amorphous InGaZnO4, O atom (bonded to 1 In, 1 Ga and 2 Zn; to 1 In, 1 Ga and 1 Zn without the defect; 2.51 Å from the defect) at an O vacancy holding one H (charge -1; as H on metal; the missing O was bonded to 3 In and 1 Zn; nearest metals In at 2.1 Å, Zn at 2.3 Å, In at 2.5 Å, In at 2.8 Å and Ga at 3.0 Å) | r2SCAN (remark: such values missed their lab check; a learned potential made the glass; it may ionize in a larger cell; metals trap two of the electrons, and in HSE06 such forms are almost never as stable as charge +1; includes a lasting rearrangement of the glass) | nuclear quadrupole coupling constant C_Q of ¹⁷O 2.98 MHz | quadrupolar asymmetry parameter η_Q 0.38